Computed values

At the r²SCAN-L level, Co3Ni in P-6m2 (+1% biaxial strain in the (0001) plane) shows a N(E) within ~0.2 eV of E_F of 0.902 states/eV per atom, a ⟨v_F⟩ of 3.158 10⁵ m/s, a spin polarization near the Fermi level of -68.69 %, a maximum local spin moment of 1.732 μ_B, a strain energy per atom of 2.393 meV atom⁻¹ and an average in-plane normal stress (+ tensile, − compressive) of 4.362 GPa.
According to WC, B1 CdO (+1% biaxial strain in the (110) plane) has a N(E) within ~0.2 eV of E_F of 0.226 states/eV per atom, a ⟨v_F⟩ of 2.259 10⁵ m/s, a strain energy per atom of 1.856 meV atom⁻¹ and an average in-plane normal stress (+ tensile, − compressive) of 2.306 GPa.
At the revTPSS level, Ta3Rh5 in Cmmm (+2.4% biaxial strain in the (010) plane) shows a N(E) within ~0.2 eV of E_F of 0.851 states/eV per atom.
At the PBEsol level, Ni3GeTe4 in I-42m shows a N(E) within ~0.2 eV of E_F of 0.658 states/eV per atom.
At the HISS level, ScTaPt4Ga2 in P-6m2 (on the lattice of ScTaNi4Ga2) shows a N(E) within ~0.2 eV of E_F of 0.262 states/eV per atom.
At the WC level, CoCuIn in I4mm (at 12 GPa) shows a N(E) within ~0.2 eV of E_F of 0.633 states/eV per atom and a ⟨v_F⟩ of 3.007 10⁵ m/s.
At the optB88-vdW level, Cu5AgP in P4/mmm shows a N(E) within ~0.2 eV of E_F of 0.336 states/eV per atom.
According to PBEsol, V3Cr2C2N3 in R3m has a N(E) within ~0.2 eV of E_F of 0.802 states/eV per atom, a spin polarization near the Fermi level of 22.24 % and a maximum local spin moment of 2.073 μ_B.
At the rVV10 level, Nb3MoRu2 in P4/mmm (+1.5% uniaxial strain along [001]) (remark: doubtful: the k-mesh, or the interpolation on it, may be too coarse) shows a N(E) within ~0.2 eV of E_F of 0.867 states/eV per atom.
According to r2SCAN, Sc5Co in C2/m (-1% biaxial strain in the (001) plane) has a N(E) within ~0.2 eV of E_F of 1.211 states/eV per atom, a strain energy per atom of 2.036 meV atom⁻¹ and an average in-plane normal stress (+ tensile, − compressive) of -1.373 GPa.
At the HSE06 level, RuCoNiCu2Al5 in Amm2 (-3.6% uniaxial strain along [001]) shows a N(E) within ~0.2 eV of E_F of 0.198 states/eV per atom, a spin polarization near the Fermi level of 14.39 % and a maximum local spin moment of 1.341 μ_B.
According to PBEsol+SOC, CoCuO4 in Cmmm (on the lattice of IrCuO4) has a N(E) within ~0.2 eV of E_F of 0.782 states/eV per atom, a maximum local spin moment of 0.990 μ_B and a maximum on-site orbital magnetic moment (absolute value) of 0.038 μ_B.